DFT results

With DD-PBE0, we obtain for Cl on O's site in amorphous InGaZnO4 of low density (5.53 g/cm³) (remark: a learned potential made the glass; not checked against measurements; the sites that gave a value needn't be typical; some of the neutral vacancies are shallow in r2SCAN, and may ionise in a larger cell) a standard deviation over sites of the Fermi level, counted upwards from the conduction band minimum, at which the ion takes two electrons and parts into a neutral O vacancy and a distant ion (charge +1) of 0.17 eV.
Calculations on a substitutional chlorine impurity (Cl_O) in amorphous In-Ga-Zn-O of composition In:Ga:Zn = 1:1:2 with HISS (remark: a learned potential made the glass; not checked against measurements; the sites that gave a value needn't be typical) yield a standard deviation over sites of the Fermi level, counted upwards from the conduction band minimum, at which the ion takes two electrons and parts into a neutral O vacancy and a distant ion (charge +1) of 0.29 eV.